Calculated properties

amorphous indium gallium zinc oxide with an atomic ratio of In:Ga:Zn = 10:1:1, In atom (bonded to 5 O; 3.41 Å from the defect) at an O vacancy (charge 0; the missing O was bonded to 4 In; nearest metals In at 1.9 Å, In at 2.1 Å, In at 2.3 Å, In at 2.3 Å and In at 3.4 Å); HSE06 on r2SCAN geometries (remark: such values missed their lab check, which had only other elements; a learned potential made the glass; the sign means little, as η is near 1); quadrupole coupling constant C_Q of ¹¹⁵In 176 MHz
amorphous In-Zn oxide (In:Zn = 1:1), In atom (neighbours O at 1.99, 2.02, 2.09 and 2.16 Å; nearest metal In at 3.04 Å; 2.07 Å from the defect) at an O vacancy (charge +2; the missing O was bonded to 4 In; nearest metals In at 2.1 Å, In at 2.3 Å, In at 2.3 Å, In at 2.6 Å and Zn at 3.0 Å); LAK on r2SCAN geometries (remark: such values missed their lab check, which had only other elements; a learned potential made the glass); quadrupole coupling constant C_Q of ¹¹⁵In -393 MHz; electric field gradient asymmetry parameter 0.38
amorphous In-Ga-Zn oxide (In:Ga:Zn = 5:1:6), In atom (bonded to 4 O; to 5 O without the defect; 2.28 Å from the defect) at an O vacancy (charge 0; the missing O was bonded to 2 In and 2 Zn; nearest metals In at 1.6 Å, Zn at 1.8 Å, Zn at 2.1 Å, In at 2.3 Å and Ga at 3.7 Å); r²SCAN (remark: such values missed their lab check, which had only other elements; a learned potential made the glass); quadrupole coupling constant C_Q of ¹¹⁵In 221 MHz; electric field gradient asymmetry parameter 0.58
a-InGaZnO4 at a low density of 4.75 g/cm³, In atom (bonded to 5 O; to 6 O without the defect; 2.41 Å from the defect) at an O vacancy holding one H (charge +1; as H on metal; the missing O was bonded to 2 In and 1 Ga; nearest metals Ga at 1.9 Å, In at 2.4 Å, In at 2.9 Å, Zn at 3.3 Å and Zn at 4.0 Å); r²SCAN (remark: such values missed their lab check, which had only other elements; a learned potential made the glass); quadrupole coupling constant C_Q of ¹¹⁵In 211 MHz; electric field gradient asymmetry parameter 0.29
amorphous In-Ga oxide (In:Ga = 3:1), In atom (bonded to 6 O at 2.15 to 2.31 Å), defect-free, quenched sample 4; r²SCAN (remark: such values missed their lab check, which had only other elements; a learned potential made the glass); quadrupole coupling constant C_Q of ¹¹⁵In 128 MHz; electric field gradient asymmetry parameter 0.31
amorphous indium gallium zinc oxide with an atomic ratio of In:Ga:Zn = 1:1:2, In atom (bonded to 6 O at 2.05 to 2.33 Å), melt-quench model no. 4, without defects; r2SCAN with semicore states (remark: such values missed their lab check, which had only other elements; a learned potential made the glass); quadrupole coupling constant C_Q of ¹¹⁵In -297 MHz
amorphous In-Ga-Zn oxide (In:Ga:Zn = 2:1:1), In atom (bonded to 6 O at 2.11 to 2.43 Å), defect-free, quenched sample 7; LAK on r2SCAN geometries (remark: such values missed their lab check, which had only other elements; a learned potential made the glass); quadrupole coupling constant C_Q of ¹¹⁵In -137 MHz
amorphous indium gallium zinc oxide with an atomic ratio of In:Ga:Zn = 5:1:3, In atom (with a share of the trapped electrons; neighbours O at 2.15, 2.26, 2.29, 2.38 and 2.65 Å; nearest metal In at 3.04 Å; 4.92 Å from the defect) at an O vacancy holding one H (charge -1; as H on metal; the missing O was bonded to 3 In and 1 Zn; nearest metals In at 1.7 Å, Zn at 2.1 Å, In at 2.5 Å, In at 2.6 Å and In at 3.4 Å); LAK on r2SCAN geometries (remark: such values missed their lab check, which had only other elements; a learned potential made the glass; it may ionize in a larger cell; metals trap two of the electrons, and in HSE06 such forms are almost never as stable as charge +1); quadrupole coupling constant C_Q of ¹¹⁵In -211 MHz; electric field gradient asymmetry parameter 0.80